ωB97X-D3(BJ) run on pre-reactive complex for the oxidative addition reaction Ni(CO)3 + H2S → NiH(SH)(CO)3 in the gas phase, S = 0 finished: S-H internuclear distance for the bond broken in going from reactants to products = 1.34 angstrom, Mayer bond order for the sulfur–hydrogen bond that undergoes cleavage in the reaction = 0.97, r(Ni–S) for the bond made in the reaction = 2.32 angstrom, bond order (Mayer) of the Ni–S bond formed on going from reactants to products = 0.46, r(Ni–H) for the bond made in the reaction = 2.97 angstrom, bond order (Mayer) of the Ni–H bond formed on going from reactants to products = 0.00
ωB97X-D3(BJ) run on pre-reactive complex for the oxidative addition reaction NiCl2 + H2S → NiH(SH)Cl2 in the gas phase, triplet multiplicity finished: S-H internuclear distance for the bond broken in going from reactants to products = 1.34 angstrom, Mayer bond order for the sulfur–hydrogen bond that undergoes cleavage in the reaction = 0.96, r(Ni–S) for the bond made in the reaction = 2.36 angstrom, bond order (Mayer) of the Ni–S bond formed on going from reactants to products = 0.54, r(Ni–H) for the bond made in the reaction = 2.87 angstrom, bond order (Mayer) of the Ni–H bond formed on going from reactants to products = 0.00
ωB97X-D3(BJ) run on transition state of the gas-phase oxidative addition Ru(dmbd)(CO)2 + H2S → RuH(dmbd)(SH)(CO)2, singlet path; dmbd: 2,3-dimethylbutadiene finished: S-H distance (breaking bond) = 1.80 angstrom, Mayer bond order of the breaking S–H bond = 0.31, r(Ru–S) for the bond being formed = 2.45 angstrom, Mayer's bond order for the nascent ruthenium-sulfur bond = 0.75, r(Ru–H) for the bond being formed = 1.62 angstrom, Mayer's bond order for the nascent ruthenium-hydrogen bond = 0.57